Compound, Space group, Theory, Volume [Å³ per atom]
monoclinic Cu3TeTi8, C2/m, HSE06+D3, 15
monoclinic Al5Fe2Ge3, Cm, r2SCAN, 16
monoclinic Mn2O5V, C2/c, HSE06, 12
V3W5Cu2, P4/nmm, r2SCAN, 14
trigonal LuOsPd, P3m1, r2SCAN, 18
monoclinic Co3MnSe4, Cm, r2SCAN+rVV10, 21
tetragonal Si5W9, I4/mcm, r2SCAN, 14
La2NiMnO6, R-3, r2SCAN+U, 12